Computed values

LDA gives MgCd$_{3}$HgSe$_{5}$ (R3m, No. 160) an atomic volume of 27.3 Å3/atom.

HSE gives In$_{3}$Al$_{2}$P$_{3}$Sb$_{2}$ (R3m, No. 160) an atomic volume of 27.0 Å3/atom.